Computed values

With PET-OMat-S (machine-learned potential), we obtain for YSiGe [P6/mmm] an atomic volume of 20.5 A^3/atom.

With TM, we obtain for Ti2FeIr2PdZn2 [P-4m2] (remark: doubtful: the cell isn't fully relaxed) an atomic volume of 13.6 A^3/atom.

With DFT-PBEsol, we obtain for LiNbPt2 [P4/mmm] an atomic volume of 14.2 A^3/atom.

With DFT-PBEsol, we obtain for RbInHf2O6 [P4/mmm] an atomic volume of 14.8 A^3/atom.